## α-Al2O3 (space group R-3c, No. 167), Mo at the Al position (Mo(Al)), charge +2, spin 1/2, about C1 symmetry, nucleus: Al with 6 O at 1.85 to 1.98 Å, 3.57 Å from the atom with the most spin
DD-PBE0 on HSE06 geometries results
remark: the isotropic part lacks core polarization
²⁷Al Fermi contact coupling A_iso: 7.07 MHz
²⁷Al dipolar hyperfine coupling b (A∥ = a_iso + 2b): 0.98 MHz

## aluminum nitride AlN, Ge-S pair (Ge(Al)–S(N)), charge +1, spin 1/2, about Cs symmetry, nucleus: Al with 4 N at 1.88 to 1.90 Å, 4.92 Å from the atom with the most spin, mean of 2 alike
PBEsol on HSE06 geometries results
remark: this charge is never the stable one; the isotropic part lacks core polarization
²⁷Al Fermi contact coupling A_iso: 18.7 MHz
²⁷Al dipolar hyperfine coupling b (A∥ = a_iso + 2b): 0.91 MHz